ordered Ta₁.₅Nb₀.₅O₅ in Amm2, +0.5% strain applied along the [100] axis
functional: PBEsol
E_strain: 0.318 meV/atom
axial stress under uniaxial loading (tensile positive): 1.006 GPa

Ni₂Co₃Si₁₀ in C2/m
functional: PET-OMat-S (machine-learned potential)
V/N: 12.9 Å³/atom

ordered SnS₀.₅Se₀.₅, two-dimensional crystal, +1.6% in-plane uniaxial strain perpendicular to the shortest lattice vector
functional: LAK
VBM depth below vacuum: 4.47 eV

InAuAgPd₃ in P3m1, constrained to the Pd₃AgCuIn lattice
functional: SCAN
computed energy band gap: 0.00 eV

ordered Hf₀.₅Zr₀.₅H₂ in R3̄m
functional: r²SCAN
unit-cell edge length a: 3.292 Å
lattice parameter c: 17.14 Å
mass density: 8.480 g/cc
mean distance to the closest neighbouring atom: 2.045 Å

ordered In₀.₅Al₀.₅P in P4̄m2
functional: r²SCAN+rVV10
V/N: 22.7 Å³/atom

SnZnCu₂O₄ in P4mm, under an applied pressure of 3 GPa
functional: PBE+D3(BJ)
V/N: 12.8 Å³/atom

MnCr₃NbTa in R3m
functional: MACE-MPA-0 (machine-learned potential)
isotropic shear modulus μ (Hill approximation): 64.59 GPa
Young's modulus E in the Hill approximation: 176.3 GPa
C11: 315.9 GPa
C12: 175.1 GPa
C13: 165.5 GPa
C33: 306.4 GPa

HgPbSSe in P4/mmm
functional: MACE-MPA-0 (machine-learned potential)
formation energy per atom: -0.28 eV atom⁻¹

CoRu in R3̄m
functional: PBE
remark: not the ground state; doubtful
net magnetization: 0.51 μ_B/atom

Al₄ZnCdO₈ in F4̄3m, +3% strain applied along the [110] axis
functional: LDA
remark: doubtful
hole eff. mass (directional harmonic avg.): 0.871 m_e

Cd₂AsBr in R3m, under an applied pressure of 2 GPa
functional: PBE
mass density: 5.191 g/cc
mean distance to the closest neighbouring atom: 2.632 Å
average of the 4 shortest interatomic distances from the Br site: 2.939 Å